DFT results

Formula	Case	Method	Remark	Result
a free-standing (112) film of 8 cation layers cut from tetragonal (P42/nmc) ZrO2	indexed on a 3.6 × 3.6 × 5.2 Å cell, 1×2 cell, bare	r²SCAN+rVV10	not checked against measurements; it may have no barrier to the lower form; only metastable	d_7,8 (cation layers numbered from the higher-E_vac surface) 1.452 Å
a free-standing (011) film of 8 cation layers cut from polar orthorhombic (Pca21) HfO2	polar axis c, with 1 × (3 O replaced by 2 N) on each face per 37 Å² cell	r²SCAN+rVV10	not checked against measurements	interplanar spacing of cation planes 7 and 8, indexed from the surface the polarization points toward 1.643 Å
a free-standing (110) film of 8 cation layers cut from monoclinic (P21/c) Hf0.5Zr0.5O2	Hf and Zr in alternate planes, with 3 H2O taken up on each face per 38 Å² cell	r²SCAN+rVV10	not checked against measurements; sensitive to the arrangement of H	d_7,8 (cation layers numbered from the higher-E_vac surface) 1.564 Å